Calculated properties

At the RPBE//r2SCAN+rVV10 level, the reaction Zn* + Ga(CH3)3(g) → [1 Ga in Zn's place, with 1 CH3 adsorbed]* + Zn(CH3)2(g) at a top Zn atom (originally bonded to 3 O) on bare wurtzite ZnO(10-10) (1.34 nm² cell) (remark: not checked against measurements) shows an energy change of the conversion reaction of -0.94 eV.